DFT results

cubic SrTiO3 (Pm-3m), point defect Ge_Ti, optimal growth conditions for doping, Ge at 0 eV and Ti at -4.68 eV on a chemical-potential scale where the pure elements are 0
functional: r²SCAN with HSE06 band edges
remark: not checked against measurements
E_f(q = 0, E_F = E_VBM): 0.11 eV
midgap formation energy: 0.11 eV

alpha-GeTe, point defect La_Ge
functional: HSE06 + a hydrogenic model with r²SCAN's band mass
remark: spin-orbit coupling matters here, and is left out; less sure for a partly filled d or f shell; this method missed its lab check
(1+/0) defect level above the top of the valence band: 0.73 eV
(1+/0) defect level below the bottom of the conduction band: 0.00 eV

4H-SiC, point defect Al_i, 4H host, defect charge +3
functional: DFT-PBEsol
on-site force constant of Al along the softest direction: 29.9 eV/Å²
Al self-force constant in the principal direction of intermediate stiffness: 29.9 eV/Å²
Al self-force constant along the stiffest principal axis: 30.3 eV/Å²

wurtzite ZnO (P63mc), Cu_Zn–N_O complex, charge 0, spin 1, about C1 symmetry, nucleus: O with 3 Zn at 1.96 to 1.97 Å and 1 Cu at 2.02 Å, 2.02 Å from the atom with the most spin, mean of 2 alike
functional: DFT-HSE06
¹⁷O principal hyperfine coupling constant (smallest in magnitude): -3.22 MHz
principal component of A(¹⁷O) with the second-largest magnitude: -4.57 MHz
oxygen-17 hyperfine interaction tensor eigenvalue farthest from zero: -17.6 MHz
core-polarization contribution to the ¹⁷O isotropic hyperfine coupling constant: 3.75 MHz